Calculated properties

A nitrogen monovacancy paired with an indium dopant on a gallium site (VN–InGa) in GaN (gallium nitride) (charge 0, spin 1/2, about Cs symmetry, nucleus: Ga with 4 N at 1.93 to 1.95 Å, 3.14 Å from the atom with the most spin) was studied in HSE06 hybrid DFT (remark: the isotropic part lacks core polarization), where its A$_{iso}$(⁶⁹Ga) equals 72.2 MHz and its axial hyperfine coupling constant b of ⁶⁹Ga (with A∥ = a + 2b) equals 4.91 MHz.